Simulation summary

Formula & System & Theory & Remark & IR band intensity per simulation cell (electric field along the surface normal) [km/mol] \\
\hline
hydroxylated α-cristobalite SiO2(101) (single silanols, 4.9 OH/nm²) & band of the Si-O stretch of OH bonded to Si (mixed with the motion of the slab's own bonds; bend of OH bonded to Si; the higher in wavenumber of 2 such; 2 modes per cell) at the reacting site after the step O-SiH2I* + H2O → O-SiH2(OH)* + HI (earlier: SiH2I2 binds at O-H and loses I as HI), 1.6 nm² cell & r2SCAN+rVV10 & not checked against measurements; the product may have lower forms & 130 \\
Si(100)-(2×1), with one OH and one H on each dimer, and every OH on the same side of the row & band of the bend of OH bonded to Si (mixed with the Si-O stretch of OH bonded to Si; 2 modes per cell) at the reacting site before the step O-H* + Hf(NEtMe)4 → O-Hf(NEtMe)3* + HNEtMe, 1.2 nm² cell & r2SCAN+rVV10 & not checked against measurements & 28 \\